{"formula": "ordered ZrSe0.75Te1.25", "sg": "#6", "xc": "r²SCAN+D3(BJ)", "volume [Å³ per atom]": 29}
{"formula": "pyrite-type MgTe2(110)", "sg": "#205", "case": "film thickness 5.0 Å", "xc": "revTPSS", "remark": "doubtful: it includes the strain energy of another functional's geometry", "surface energy [J/m²]": 0.4}
{"formula": "BeMnTe2", "sg": "#8", "xc": "PBEsol+SOC", "remark": "not the ground state", "largest spin moment on one atom [μB]": 4.289, "largest orbital moment on one atom, in size [μB]": 0.023}
{"formula": "BrO4Tl(001)", "sg": "#62", "case": "film thickness 7.6 Å", "xc": "sX-LDA", "electron affinity [eV]": 3.7}